DFT results

the negatively charged NV center in diamond with a cap germanium atom, a strain of (+2, +1, 0)% and 0.57% carbon-13 abundance was studied in r2SCAN hyperfine tensors in a cluster-correlation expansion, where its Ramsey time T2* equals 3.12 µs and its Hahn-echo time T2 equals 1.75 ms.